Calculated properties

According to r2SCAN meta-GGA, interstitially incorporated Ge in amorphous TaN (relaxed from the largest voids, site-averaged) (remark: this method missed its lab check; a learned potential made the glass; the glass settled further at some sites; some hops don't start from their lowest state; single hops understate the barrier to diffusion) has an energy barrier of the most facile single hop of 2.77 eV and a transition-state solution energy for the easiest hop, relative to bulk germanium of 4.16 eV.
According to RPBE on r²SCAN geometries, interstitially incorporated W in amorphous Ti<sub>37</sub>Al<sub>27</sub>C<sub>36</sub> (relaxed from the largest voids, site-averaged) (remark: the same calculation in r2SCAN missed its lab check; a learned potential made the glass; other atoms move most in some hops; single hops understate the barrier to diffusion) has an energy barrier of the most facile single hop of 1.24 eV and a transition-state solution energy for the easiest hop, relative to bulk tungsten of 2.07 eV.
At the PBEsol on r²SCAN geometries level, interstitially incorporated Si in amorphous Ta<sub>50</sub>C<sub>25</sub>N<sub>25</sub> (relaxed from the largest voids, site-averaged) (remark: the same calculation in r2SCAN missed its lab check; a learned potential made the glass; other atoms move most in some hops; some hops don't start from their lowest state; the glass settled further at some sites; single hops understate the barrier to diffusion) shows an energy barrier of the most facile single hop of 1.77 eV and a transition-state solution energy for the easiest hop, relative to bulk silicon of 2.01 eV.
At the PBEsol on r²SCAN geometries level, interstitially incorporated Li in amorphous Ta<sub>50</sub>Si<sub>20</sub>N<sub>30</sub> (relaxed from the largest voids, site-averaged) (remark: the same calculation in r2SCAN missed its lab check; a learned potential made the glass; single hops understate the barrier to diffusion) shows an energy barrier of the most facile single hop of 1.18 eV and a transition-state solution energy for the easiest hop, relative to bulk lithium of 1.07 eV.
At the RPBE on r²SCAN geometries level, interstitially incorporated Ta in amorphous TiN (relaxed from the largest voids, site-averaged) (remark: the same calculation in r2SCAN missed its lab check; a learned potential made the glass; a lower path may be missing; single hops understate the barrier to diffusion) shows an energy barrier of the most facile single hop of 1.89 eV and a transition-state solution energy for the easiest hop, relative to bulk tantalum of 1.94 eV.
At the PBEsol on r²SCAN geometries level, interstitially incorporated Re in amorphous WN (relaxed from the largest voids, site-averaged) (remark: the same calculation in r2SCAN missed its lab check; a learned potential made the glass; the glass settled further at some sites; some hops don't start from their lowest state; single hops understate the barrier to diffusion) shows an energy barrier of the most facile single hop of 1.76 eV and a transition-state solution energy for the easiest hop, relative to bulk rhenium of 2.27 eV.
At the RPBE on r²SCAN geometries level, interstitially incorporated Al in amorphous Pd<sub>80</sub>Si<sub>20</sub> (relaxed from the largest voids, site-averaged) (remark: the same calculation in r2SCAN missed its lab check; a learned potential made the glass; other atoms move most in some hops; single hops understate the barrier to diffusion) shows an energy barrier of the most facile single hop of 0.55 eV.
According to r2SCAN meta-GGA, interstitially incorporated Ru in amorphous Mo<sub>2</sub>C (relaxed from the largest voids, site-averaged) (remark: this method missed its lab check; a learned potential made the glass; single hops understate the barrier to diffusion) has an energy barrier of the most facile single hop of 2.19 eV and a transition-state solution energy for the easiest hop, relative to bulk ruthenium of 3.08 eV.
At the RPBE on r²SCAN geometries level, an extra Ta atom in amorphous Ta36Si14N50 (relaxed from the largest voids, mean over sites) (remark: the same calculation in r2SCAN missed its lab check; a learned potential made the glass; the glass settled further at some sites; other atoms move most in some hops; single hops understate the barrier to diffusion) shows an energy barrier of the most facile single hop of 1.99 eV and a transition-state solution energy for the easiest hop, relative to bulk tantalum of 1.79 eV.
According to PBEsol on r²SCAN geometries, an extra Ag atom in amorphous Ta50C25N25 (relaxed from the largest voids, mean over sites) (remark: the same calculation in r2SCAN missed its lab check; a learned potential made the glass; the glass settled further at some sites; single hops understate the barrier to diffusion) has an energy barrier of the most facile single hop of 1.85 eV and a transition-state solution energy for the easiest hop, relative to bulk silver of 3.49 eV.
At the r2SCAN meta-GGA level, an extra Rh atom in amorphous Ni60Nb40 (relaxed from the largest voids, mean over sites) (remark: this method missed its lab check; a learned potential made the glass; other atoms move most in some hops; single hops understate the barrier to diffusion) shows an energy barrier of the most facile single hop of 1.28 eV.
At the r2SCAN meta-GGA level, interstitially incorporated W in amorphous MoN (relaxed from the largest voids, site-averaged) (remark: this method missed its lab check; a learned potential made the glass; other atoms move most in some hops; some hops end in hardly any well; single hops understate the barrier to diffusion) shows an energy barrier of the most facile single hop of 1.23 eV and a transition-state solution energy for the easiest hop, relative to bulk tungsten of 2.01 eV.
According to PBEsol on r²SCAN geometries, interstitially incorporated Ru in amorphous TaB<sub>2</sub> (relaxed from the largest voids, site-averaged) (remark: the same calculation in r2SCAN missed its lab check; a learned potential made the glass; single hops understate the barrier to diffusion) has an energy barrier of the most facile single hop of 1.95 eV and a transition-state solution energy for the easiest hop, relative to bulk ruthenium of 1.92 eV.
According to r2SCAN meta-GGA, interstitially incorporated Ga in amorphous Ti<sub>37</sub>Al<sub>27</sub>C<sub>36</sub> (relaxed from the largest voids, site-averaged) (remark: this method missed its lab check; a learned potential made the glass; some hops don't start from their lowest state; single hops understate the barrier to diffusion) has an energy barrier of the most facile single hop of 1.00 eV and a transition-state solution energy for the easiest hop, relative to bulk gallium of 1.37 eV.
At the r2SCAN meta-GGA level, interstitially incorporated Ge in amorphous Ru<sub>50</sub>Ta<sub>50</sub> (relaxed from the largest voids, site-averaged) (remark: this method missed its lab check; a learned potential made the glass; single hops understate the barrier to diffusion) shows an energy barrier of the most facile single hop of 1.32 eV.
According to RPBE on r²SCAN geometries, interstitially incorporated Na in amorphous TaN (relaxed from the largest voids, site-averaged) (remark: the same calculation in r2SCAN missed its lab check; a learned potential made the glass; single hops understate the barrier to diffusion) has an energy barrier of the most facile single hop of 1.92 eV and a transition-state solution energy for the easiest hop, relative to bulk sodium of 2.81 eV.
At the r2SCAN meta-GGA level, interstitially incorporated Sn in amorphous Ta<sub>50</sub>Si<sub>20</sub>N<sub>30</sub> (relaxed from the largest voids, site-averaged) (remark: this method missed its lab check; a learned potential made the glass; single hops understate the barrier to diffusion) shows an energy barrier of the most facile single hop of 1.88 eV and a transition-state solution energy for the easiest hop, relative to bulk tin of 3.60 eV.
At the PBEsol on r²SCAN geometries level, interstitially incorporated Nb in amorphous Ti<sub>42</sub>C<sub>17</sub>N<sub>41</sub> (relaxed from the largest voids, site-averaged) (remark: the same calculation in r2SCAN missed its lab check; a learned potential made the glass; single hops understate the barrier to diffusion) shows an energy barrier of the most facile single hop of 1.53 eV and a transition-state solution energy for the easiest hop, relative to bulk niobium of -0.02 eV.
According to RPBE on r²SCAN geometries, interstitially incorporated Na in amorphous Ru<sub>37</sub>Ta<sub>37</sub>N<sub>26</sub> (relaxed from the largest voids, site-averaged) (remark: the same calculation in r2SCAN missed its lab check; a learned potential made the glass; single hops understate the barrier to diffusion) has an energy barrier of the most facile single hop of 2.01 eV and a transition-state solution energy for the easiest hop, relative to bulk sodium of 3.60 eV.
At the RPBE on r²SCAN geometries level, interstitially incorporated Ru in amorphous Ru<sub>80</sub>P<sub>20</sub> (relaxed from the largest voids, site-averaged) (remark: the same calculation in r2SCAN missed its lab check; a learned potential made the glass; single hops understate the barrier to diffusion) shows an energy barrier of the most facile single hop of 1.29 eV.
At the PBEsol on r²SCAN geometries level, interstitially incorporated Ta in amorphous WSi<sub>2</sub> (relaxed from the largest voids, site-averaged) (remark: the same calculation in r2SCAN missed its lab check; a learned potential made the glass; single hops understate the barrier to diffusion) shows an energy barrier of the most facile single hop of 1.56 eV and a transition-state solution energy for the easiest hop, relative to bulk tantalum of 1.01 eV.
According to r2SCAN meta-GGA, interstitially incorporated Y in amorphous Ti<sub>37</sub>Al<sub>27</sub>C<sub>36</sub> (relaxed from the largest voids, site-averaged) (remark: this method missed its lab check; a learned potential made the glass; some hops don't start from their lowest state; single hops understate the barrier to diffusion) has an energy barrier of the most facile single hop of 1.81 eV and a transition-state solution energy for the easiest hop, relative to bulk yttrium of 1.67 eV.
According to r2SCAN meta-GGA, interstitially incorporated Ir in amorphous Ta<sub>36</sub>Si<sub>14</sub>N<sub>50</sub> (relaxed from the largest voids, site-averaged) (remark: this method missed its lab check; a learned potential made the glass; the glass settled further at some sites; single hops understate the barrier to diffusion) has an energy barrier of the most facile single hop of 1.69 eV and a transition-state solution energy for the easiest hop, relative to bulk iridium of 2.06 eV.
At the RPBE on r²SCAN geometries level, interstitially incorporated Si in amorphous Ta<sub>4</sub>N (relaxed from the largest voids, site-averaged) (remark: the same calculation in r2SCAN missed its lab check; a learned potential made the glass; single hops understate the barrier to diffusion) shows an energy barrier of the most facile single hop of 2.00 eV and a transition-state solution energy for the easiest hop, relative to bulk silicon of 0.75 eV.